Compound, Symmetry, System, Functional, Remark, Result
intermediate in the aqueous cleavage of the Si-N bond of Si(OH)3-NH2 (a cluster model of silicon nitride) by water (helped by acetic acid), -, "3 further explicit waters, etchant at 1 mol/L, associative path; at this point: adduct", B3LYP-D4/C-PCM, -, Si-N bond distance (bond to the leaving group) 1.992 angstrom
homogeneous gas reaction in which WF6 and Zn(C2H5)2 swap ligands to yield W(C2H5)F5 and Zn(C2H5)F, -, -, transition-state theory with Eckart tunneling on PBE0-D3(BJ)//ωB97X-D3(BJ), not checked against measurements, log10 k_HPL at 100 °C (k in cm³/molecule/s) -23.7; log10 k_HPL at 200 °C (k in cm³/molecule/s) -21.9; log10 k_HPL at 300 °C (k in cm³/molecule/s) -20.6; log10 k_HPL at 400 °C (k in cm³/molecule/s) -19.8
the gas-phase ligand exchange SiH(CH3)3 + Zn(C2H5)2 → Si(CH2CH3)(CH3)3 + ZnH(C2H5), -, -, ωB97X-D3(BJ), -, r(Si–H) of the reacting bond in the first reactant 1.49 angstrom; Si–H Mayer bond order in the first reactant (reacting bond) 0.94; Hirshfeld charge of Si in the first reactant 0.36 e; length of the reacting Zn–C bond in the second reactant 1.96 angstrom; Mayer bond order of the second reactant's reacting zinc–carbon bond 0.97; Zn Hirshfeld charge (reactant 2) 0.48 e
bare (100)-oriented Ge surface reconstructed into a p(2×2) pattern of tilted dimers, -, "SiHCl3 adsorbed, supercell area 1.28 nm², p_gas = 10 Pa", transition-state theory on r2SCAN+rVV10, -, "base-10 logarithm of the equilibrium fractional coverage of the intact adsorbate at 250 °C, without reactions -8.1"
Al_N in the TiN(001)/m-HfO2(010)/TiN(001) stack with 3.7 excess O per nm², -, "2.4 Å from the outer electrode plane, interface 1, nearest neighbours 5 Ti, 9.4×10¹³ per cm²", DFT-PBEsol, one site in one model; the defect moves or rebonds away from this site; includes a wider rearrangement of the stack; not checked against measurements, formation energy at the electrode's Fermi level (against fcc Al and N2 molecules) 1.22 eV
"thermal ALD of Ru on Ru(0001) from Ru(CH3)Cp(CO)2, then N2H4", -, "doses: 10 Pa for 2 s then 100 Pa for 10 s, with 5 s purges", a mean-field microkinetic model on rev-vdW-DF2 (worse than guessing on published processes), "this model missed its lab check; the model has no sink for the precursor's carbon, so any that stays limits growth; self-limited growth; the cycles swing, perhaps falsely, and their mean is taken", net Ru growth per cycle at 400 °C 0.60 atoms/nm²
TiSi2, "Cmcm, #63", silicon vacancy, DFT-r2SCAN, this method missed its lab check on diffusion in compounds, "migration energy along a 0.95 eV; total activation enthalpy of diffusion along [100], ΔHf + ΔHm, at stoichiometry and 300 °C 1.85 eV; migration energy along a, referenced to the lowest-energy metastable state on the migration path 0.63 eV; Em along b 1.77 eV; b-axis diffusion activation energy, E_f + Em, stoichiometric crystal at 300 °C 2.67 eV; activation energy for migration along [001] 0.28 eV"
amorphous-phase InGaZnO4, -, "Ga atom (bonded to 4 O; 3.32 Å from the defect) at an O vacancy holding two H (charge 0; as two H on metals; the missing O was bonded to 3 In and 1 Zn; nearest metals In at 2.1 Å, In at 2.3 Å, Zn at 2.3 Å, In at 2.4 Å and Zn at 2.9 Å)", DFT-r2SCAN, not checked against measurements; a learned potential made the glass; includes a lasting rearrangement of the glass; with the core hole its sign may differ, initial-state gallium 1s core-electron binding energy minus its mean value in the film without defects -0.09 eV; defect-induced initial-state shift in the Ga 1s binding energy of the same atom -0.17 eV